We ran r2SCAN+rVV10 on proustite Ag₃AsS₃(11-20) with a cubic PrH₂(111) overlayer (remark: this method failed a lab check: work of separation) and found that its work of separation is 1.70 J/m².
We ran r2SCAN+rVV10 on tetragonal BaHI(001) with a face-centered cubic Th(100) overlayer (remark: this method failed a lab check: work of separation) and found that its work of separation is 0.47 J/m².